Simulation summary

compound	space group	method	calculated density [g/cc]	formation energy with respect to competing phases [meV atom⁻¹]	cohesive energy [eV atom⁻¹]	density of states at the Fermi energy [per eV per atom]
hexagonal B<sub>2</sub>Co<sub>3</sub>Ta	P6/mmm	r2SCAN meta-GGA	10.88	93	6.08	0.44